DFT (r2SCAN) gives the Sc_Hf–Si_Hf center in baddeleyite-type HfO2 (charge state -1) (remark: such values missed their lab check) an O 1s EB(defective) − EB(pristine) in the initial-state picture for an atom 3.0 Å from the defect centre of 0.06 eV, an O 1s EB(defective) − EB(pristine) in the initial-state picture for an atom 3.1 Å from the defect centre of -0.69 eV, an O 1s EB(defective) − EB(pristine) in the initial-state picture for an atom 3.3 Å from the defect centre of -0.33 eV, an O 1s EB(defective) − EB(pristine) in the initial-state picture for an atom 3.6 Å from the defect centre of -0.93 eV, an O 1s EB(defective) − EB(pristine) in the initial-state picture for an atom 3.7 Å from the defect centre of -0.36 eV and an O 1s EB(defective) − EB(pristine) in the initial-state picture for an atom 3.9 Å from the defect centre of -0.13 eV.
hybrid DFT (HSE06) gives the point defect Ag_Si in low quartz (SiO2) (spin magnetic moments of 1 and 0 μB in charge states -2 and -3, respectively, metastable in charge state -2) (remark: an unsure charge correction; one vibration describes it poorly; such barriers missed their lab check, and real ones can be far lower) a classical electron-capture energy barrier from the crossing of the configuration-coordinate curves, initial charge -2 of 0.15 eV and a Marcus activation energy for electron capture by the defect in charge state -2 of 0.03 eV.
LAK on r2SCAN geometries gives an O atom (bonded to 4 In; 3.65 Å from the defect) at interstitial H (charge -1; as a hydroxyl; nearest metals Zn at 2.5 Å, In at 2.5 Å, In at 2.7 Å, In at 2.8 Å and In at 3.0 Å) in amorphous In-Ga-Zn-O (In:Ga:Zn = 4:1:1) (remark: such values missed their lab check; a learned potential made the glass; metals trap two of the electrons, and in HSE06 such forms are almost never as stable as charge +1; includes a lasting rearrangement of the glass; the sign means little, as η is near 1) an electric quadrupole coupling constant C_Q of the O-17 nucleus of 0.85 MHz.
r2SCAN on HSE06 geometries predicts that Zn on Al's site next to interstitial H in alpha-Al2O3 (R-3c) (charge +1, spin 1/2, about C1 symmetry, nucleus: Zn with 4 O at 1.83 to 2.23 Å and 1 H at 2.03 Å, part of the defect, 2.59 Å from the atom with the most spin) has a zinc-67 nuclear quadrupole coupling constant (NQCC) of 45.6 MHz and a local spin population from Voronoi analysis of 0.018 electrons.